First-principles data

Crystal; System; Theory; Remark; Electron-impact TICS at 70 eV [Å²]; Electron-impact TICS at 100 eV [Å²]; Electron-impact TICS at 200 eV [Å²]; Electron-impact TICS at 500 eV [Å²]; Electron-impact TICS at 1000 eV [Å²]
gaseous Ni(allyl)(hfac); name: (allyl)(hexafluoroacetylacetonato)nickel; binary-encounter-Bethe (BEB) theory on G0W0 levels//ωB97X-D3(BJ); not checked against measurements; 28.3; 29.6; 26.4; 17.2; 10.9
gaseous Si2H5; name: disilanyl radical; binary-encounter-Bethe (BEB) theory on G0W0 levels//ωB97X-D3(BJ); not checked against measurements; 9.29; 8.48; 6.13; 3.34; 1.96
gaseous RuBr2(CO)4; name: dibromotetracarbonylruthenium; binary-encounter-Bethe (BEB) theory on G0W0 levels//ωB97X-D3(BJ); not checked against measurements; 25.7; 25.2; 20.3; 12.2; 7.46
gaseous MgCl(NHMe); name: chloro(methylamido)magnesium; binary-encounter-Bethe (BEB) theory on G0W0 levels//ωB97X-D3(BJ); not checked against measurements; 12.2; 11.6; 8.88; 5.07; 3.04
gaseous Zn(NHMe)2; name: bis(methylamido)zinc; binary-encounter-Bethe (BEB) theory on G0W0 levels//ωB97X-D3(BJ); not checked against measurements; 14.3; 14.3; 12.0; 7.50; 4.72
gaseous ZnCpCl; name: chloro(cyclopentadienyl)zinc; binary-encounter-Bethe (BEB) theory on G0W0 levels//ωB97X-D3(BJ); not checked against measurements; 17.3; 17.0; 13.9; 8.56; 5.33
gaseous TaF3Cl; name: chlorotrifluorotantalum; binary-encounter-Bethe (BEB) theory on G0W0 levels//ωB97X-D3(BJ); not checked against measurements; 10.5; 10.7; 9.26; 5.84; 3.65
gaseous OsOF2; name: difluorooxoosmium; binary-encounter-Bethe (BEB) theory on G0W0 levels//ωB97X-D3(BJ); not checked against measurements; 8.67; 8.97; 7.89; 5.05; 3.18
gaseous InCl2(iPr-amd); name: dichloro(N,N'-diisopropylacetamidinato)indium; binary-encounter-Bethe (BEB) theory on G0W0 levels//ωB97X-D3(BJ); not checked against measurements; 37.1; 36.1; 28.8; 17.0; 10.3
gaseous GeMe3(NMe2); name: (dimethylamino)trimethylgermane; binary-encounter-Bethe (BEB) theory on G0W0 levels//ωB97X-D3(BJ); not checked against measurements; 22.2; 21.3; 16.6; 9.55; 5.74
gaseous GeF(hmds); name: (bis(trimethylsilyl)amido)fluorogermanium; binary-encounter-Bethe (BEB) theory on Hartree-Fock orbitals with an ωB97M-V threshold; not checked against measurements; 28.6; 27.8; 22.0; 12.8; 7.76
gaseous Ti(OtBu)4; name: tetrakis(tert-butoxo)titanium; binary-encounter-Bethe (BEB) theory on Hartree-Fock orbitals with an ωB97M-V threshold; not checked against measurements; 49.2; 48.9; 39.8; 23.8; 14.5